{"formula": "monoclinic HfO2", "sg": "P21/c", "case": "point defect Si_Hf, N↑ − N↓ equivalent to 1 μB at q = -1 and 0 μB at q = -2", "xc": "DD-r2SCAN + one-dimensional multiphonon theory with HSE06 coupling", "remark": "such values missed their lab check badly, and real capture can be far faster", "direct MPE electron capture cross section at room temperature (initial charge -1) [cm²]": 3.2e-16}
{"formula": "beta-Si3N4", "case": "H_i–O_i complex, spin magnetic moments of 1 and 0 μB in charge states 0 and -1, respectively, metastable in charge state -1", "xc": "HSE06 + one-dimensional multiphonon theory", "remark": "one charge is never the lowest (negative U); from an extrapolated curve; near or past the s-wave limit, so it only shows fast capture; such values missed their lab check badly, and real capture can be far faster", "hole capture cross section by direct multiphonon emission at room temperature for the defect in charge state -1 [cm²]": 5.6e-14, "hole capture cross section by direct multiphonon emission at 150 K for the defect in charge state -1 [cm²]": 1.2e-13, "hole capture cross section by direct multiphonon emission at 450 K for the defect in charge state -1 [cm²]": 3.5e-14, "hole trapping coefficient at room temperature via direct multiphonon emission, trap charge state -1 prior to capture [cm³/s]": 6.5e-07, "E_a(σ_p) near 300 K, q = -1 before capture [eV]": -0.03}
{"formula": "sapphire (Al2O3)", "case": "point defect Sb_Al, N↑ − N↓ equivalent to 0 μB at q = +2 and 1 μB at q = +1", "xc": "r2SCAN + one-dimensional multiphonon theory with HSE06 coupling", "remark": "one charge is never the lowest (negative U); such values missed their lab check badly, and real capture can be far faster", "hole capture cross section by direct multiphonon emission at room temperature for the defect in charge state +1 [cm²]": 3.2e-22}
{"formula": "gallium mononitride", "case": "technetium substitutional on gallium, net magnetization 2 μB (q = +2), 1 μB (q = +1)", "xc": "r2SCAN + one-dimensional multiphonon theory with HSE06 coupling", "remark": "such values missed their lab check badly, and real capture can be far faster", "hole capture cross section by direct multiphonon emission at room temperature for the defect in charge state +1 [cm²]": 1.9e-21}
{"formula": "InGaZnO4", "sg": "P2/m", "case": "point defect Ir_Ga, ordered cations, spin moment of 0 μB in the +2 charge state and 1 μB in the +1 charge state", "xc": "HSE06 + one-dimensional multiphonon theory", "remark": "such values missed their lab check badly, and real capture can be far faster", "hole capture cross section by direct multiphonon emission at room temperature for the defect in charge state +1 [cm²]": 1.1e-18, "hole capture cross section by direct multiphonon emission at 150 K for the defect in charge state +1 [cm²]": 1.2e-19, "hole capture cross section by direct multiphonon emission at 450 K for the defect in charge state +1 [cm²]": 3e-18, "hole trapping coefficient at room temperature via direct multiphonon emission, trap charge state +1 prior to capture [cm³/s]": 9.2e-12, "E_a(σ_p) near 300 K, q = +1 before capture [eV]": 0.07}
{"formula": "Si", "case": "Sb_Si–Se_Si complex, N↑ − N↓ equivalent to 0 μB at q = +1 and 1 μB at q = 0", "xc": "HSE06 + one-dimensional multiphonon theory", "remark": "it has rearranged away from the named sites; from an extrapolated curve; such values missed their lab check badly, and real capture can be far faster", "direct MPE electron capture cross section at room temperature (initial charge +1) [cm²]": 3e-14, "direct MPE electron capture cross section at 150 K (initial charge +1) [cm²]": 4e-14, "direct MPE electron capture cross section at 450 K (initial charge +1) [cm²]": 2.5e-14, "direct multiphonon electron capture coefficient at room temperature for the defect in charge state +1 [cm³/s]": 6.3e-07, "thermal activation energy of σ_n near 300 K, electron capture at q = +1 [eV]": -0.01}
{"formula": "4H-SiC", "sg": "P63mc", "case": "interstitial O, net spin 1 μB at charge -1 and 0 μB at charge -2, in a metastable form at charge -1", "xc": "HSE06 + one-dimensional multiphonon theory", "remark": "one charge is never the lowest (negative U); the carrier changes its orbital on the way; such values missed their lab check badly, and real capture can be far faster", "direct MPE electron capture cross section at room temperature (initial charge -1) [cm²]": 7.2e-21, "direct MPE electron capture cross section at 150 K (initial charge -1) [cm²]": 6.8e-22, "direct MPE electron capture cross section at 450 K (initial charge -1) [cm²]": 3.8e-20, "direct multiphonon electron capture coefficient at room temperature for the defect in charge state -1 [cm³/s]": 1.4e-13, "thermal activation energy of σ_n near 300 K, electron capture at q = -1 [eV]": 0.10}
{"formula": "monoclinic ZrO2", "case": "point defect F_i, spin magnetic moments of 1 and 0 μB in charge states 0 and -1, respectively, metastable in charge state 0", "xc": "DD-r2SCAN + one-dimensional multiphonon theory with HSE06 coupling", "remark": "the host also self-traps holes; from an extrapolated curve; near or past the s-wave limit, so it only shows fast capture; such values missed their lab check badly, and real capture can be far faster", "hole capture cross section by direct multiphonon emission at room temperature for the defect in charge state -1 [cm²]": 1.5e-13}